DFT results

HfO2: monoclinic HfO2 with 1 F and 2 H added, in charge state +1, structure ae40cb by PBEsol -> total energy change from the initial state -0.43 eV
AlN supercell with 1 extra C, 1 missing Al and 2 missing N (net charge +1, configuration 983229) by PBEsol -> total energy change from the initial state -2.30 eV
Si: silicon with 1 Li and 1 H added, and 1 Si removed, in charge state −2, structure 1caf13 by PBEsol -> total energy change from the initial state 0.05 eV
TiN: the TiN(001) surface with 2 Cl and 1 H added, and 1 Ti removed, structure 2e0403 by PBEsol -> total energy change from the initial state 0.18 eV
Al2O3: α-Al2O3 with 1 Hf, 2 O and 1 H added, and 1 Al removed, in charge state +2, structure 1b227a by PBEsol -> total energy change from the initial state 0.51 eV
Ge: germanium with 2 O added and 1 Ge removed, in charge state −2, structure d24275 by PBEsol -> total energy change from the initial state 0.01 eV
SiC: 4H-SiC with 3 Si added and 2 C removed, structure 98da6d by PBEsol -> total energy change from the initial state 0.00 eV
GaN: GaN with 1 O and 3 H added, and 1 Ga and 1 N removed, in charge state +1, structure 6a06c5 by PBEsol -> total energy change from the initial state -3.19 eV
In2O3: In2O3 with 1 F and 2 H added, structure f3ecdc by PBEsol -> total energy change from the initial state 0.47 eV
MoS2: monolayer MoS2 with 3 Mo removed, structure 3ef066 by PBEsol -> total energy change from the initial state 0.58 eV
GaAs: the GaAs(110) surface with 1 O, 1 S and 2 H added, structure 64ddf8 by PBEsol -> total energy change from the initial state -1.62 eV
MoTe2: monolayer MoTe2 with 1 N, 1 O and 1 H added, and 1 Mo removed, structure a62188 by DFT (r2SCAN) -> total energy change from the initial state -3.39 eV
Ru: the Ru(0001) surface with 1 O and 2 H added, structure a32b97 by PBEsol -> total energy change from the initial state -0.26 eV
BN: monolayer hexagonal BN with 1 C, 1 O and 1 H added, and 1 B and 2 N removed, structure 621367 by PBEsol -> total energy change from the initial state -1.86 eV
ZrO2: monoclinic ZrO2 with 2 H added, structure 4b0c4e by PBEsol -> total energy change from the initial state -1.37 eV
SiO2: α-quartz with 1 B, 1 Na and 1 H added, and 1 O removed, in charge state +2, structure 3ea1fd by PBEsol -> total energy change from the initial state -0.27 eV
InP: InP with 1 Si and 2 H added, and 2 In removed, structure 3bca13 by PBEsol -> total energy change from the initial state -0.26 eV
CdTe: CdTe with 1 In and 1 P added, and 1 Cd and 2 Te removed, in charge state −2, structure c196c7 by PBEsol -> total energy change from the initial state -0.34 eV
C: diamond with 1 Si added and 2 C removed, structure 92341e by DFT (r2SCAN) -> total energy change from the initial state -5.22 eV